* amorphous InGaZnO4, O atom (bonded to 1 In, 2 Ga and 1 Zn; 2.98 Å from the defect) at interstitial H (charge -1; as H on metal; nearest metals Ga at 1.8 Å, In at 2.0 Å, Ga at 2.9 Å, In at 2.9 Å and In at 3.0 Å): HSE06 on r²SCAN geometries (remark: such values missed their lab check; a learned potential made the glass; usually not the lowest form at this charge) quadrupole coupling C_Q of ¹⁷O 3.53 MHz
* amorphous In-Ga-Zn oxide (In:Ga:Zn = 4:1:1), O atom (bonded to 3 In at 2.07 to 2.23 Å), defect-free, quenched sample 2: HSE06 on r²SCAN geometries (remark: such values missed their lab check; a learned potential made the glass) quadrupole coupling C_Q of ¹⁷O 5.18 MHz
* amorphous In-Ga-O with In:Ga = 1:1, O atom (bonded to 1 In and 2 Ga at 1.86 to 2.17 Å), defect-free, quenched sample 4: LAK on r²SCAN geometries (remark: such values missed their lab check; a learned potential made the glass) quadrupole coupling C_Q of ¹⁷O 3.78 MHz
* amorphous In-Ga-Zn-O (In:Ga:Zn = 1:1:2), O atom (bonded to 2 In, 1 Ga and 1 Zn at 1.84 to 2.22 Å), defect-free, quenched sample 1: HSE06 on r²SCAN geometries (remark: such values missed their lab check; a learned potential made the glass) quadrupole coupling C_Q of ¹⁷O -3.75 MHz
* amorphous In-Zn-O with In:Zn = 1:2, O atom (bonded to 3 In and 2 Zn at 2.05 to 2.33 Å), defect-free, quenched sample 1: DFT-r2SCAN (remark: such values missed their lab check; a learned potential made the glass) quadrupole coupling C_Q of ¹⁷O -2.46 MHz, field-gradient asymmetry η 0.63
* amorphous In-Ga-Zn-O (In:Ga:Zn = 1:2:1), O atom (bonded to 1 In and 3 Zn at 1.90 to 2.23 Å), defect-free, quenched sample 1: HSE06 on r²SCAN geometries (remark: such values missed their lab check; a learned potential made the glass) quadrupole coupling C_Q of ¹⁷O 1.42 MHz
* amorphous In-Ga-Zn-O (In:Ga:Zn = 1:1:4), O atom (bonded to 1 In and 3 Zn at 1.95 to 2.09 Å), defect-free, quenched sample 3: DFT-r2SCAN (remark: such values missed their lab check; a learned potential made the glass) quadrupole coupling C_Q of ¹⁷O 4.36 MHz, field-gradient asymmetry η 0.64
* amorphous In-Ga-Zn-O (In:Ga:Zn = 2:1:2), O atom (bonded to 2 In and 1 Zn; 2.96 Å from the defect) at interstitial H (charge -1; as H on metal; nearest metals In at 1.9 Å, In at 2.0 Å, Zn at 3.1 Å, Zn at 3.3 Å and Zn at 3.5 Å): HSE06 on r²SCAN geometries (remark: such values missed their lab check; a learned potential made the glass; usually not the lowest form at this charge; includes a lasting rearrangement of the glass) quadrupole coupling C_Q of ¹⁷O 5.74 MHz